Computed values

Q: What does r²SCAN with HSE06 band edges give for a La-site vacancy (V(La)) in La5Li5N12Si4 (space group P-4b2, no. 117) (Wyck. 2d, x/a = 0, y/b = 0.5, z/c = 0.5)?
A: The number of unpaired electrons in the -1 charge state is 2, the number of unpaired electrons in the -2 charge state is 1 and the number of unpaired electrons in the -3 charge state is 0.00.

Task: estimate the r²SCAN with HSE06 band edges result for a Cr substitutional on Zn (Cr(Zn)) in BiO6VZn2 (space group P-1, no. 2) (Wyck. 2i, x/a = 0.28, y/b = 0.39, z/c = 0.67).
Answer: number of unpaired electrons in the +4 charge state 0.00, number of unpaired electrons in the +3 charge state 1, number of unpaired electrons in the +2 charge state 2, number of unpaired electrons in the +1 charge state 3, number of unpaired electrons in the 0 charge state 4 and number of unpaired electrons in the -1 charge state 5

Task: estimate the r²SCAN+rVV10 with HSE06 band edges result for an Al substitutional on Mg (Al(Mg)) in Bi2CaMg2 (space group P-3m1, no. 164).
Answer: number of unpaired electrons in the +1 charge state 0.00, number of unpaired electrons in the 0 charge state 1 and number of unpaired electrons in the -1 charge state 0.00

Q: What does r²SCAN with HSE06 band edges give for Mo on Mg's site in MgMoN2 (space group P63/mmc) (remark: further charges may be stable)?
A: The number of unpaired electrons in the +1 charge state is 3.